Computed values

crystal	symmetry	system	experimental value	theory	CBM depth below vacuum [eV]
S₂Y	No. 14	(001) surface, 11.6 Å slab	-	DFT-LDA	4.24
ordered Ga₀.₅Al₀.₅Sb	No. 122	(110) surface, 4.3 Å slab	-	DFT-LDA	3.96
ordered Rb₀.₅K₀.₅AgTe	No. 164	(112̄0) surface, 9.5 Å slab	-	DFT (PBEsol)	2.85
AuS₂ScSeSn	No. 63	(010) surface, 7.0 Å slab	-	r2SCAN meta-GGA	3.68
Y2CN2O2	P-3m1	(11-20) surface, 3.7 Å film	-	HSE06 hybrid DFT	1.41
K₃NbO₂S₂	No. 42	(110) surface, 10.3 Å slab	-	DFT (PBEsol)	2.76
Br₅Cs₂MoO	No. 107	(100) surface, 11.2 Å slab	-	HISS	4.14
BiGaTe₂	No. 166	(101̄0) surface, 5.1 Å slab	-	r2SCAN meta-GGA	4.25
Rh2O3(II)-type In₂O₃	-	(010) surface, 8.3 Å slab	In2O3 (Ia-3): electron affinity 4.5 eV	DFT-LDA	6.39
Ge4SSe3	P21/m	sheet, 3 layers	-	HSE06 hybrid DFT	3.43
NaO	No. 71	(100) surface, 12.5 Å slab	-	vdW-DF-C09	1.57
LuPO4	I41/a	(001) surface, 8.2 Å film	-	WC	2.15